First-principles data

* K3B6O10Br (R3m): DFT-PBE magnetization M 0.00 μ_B/atom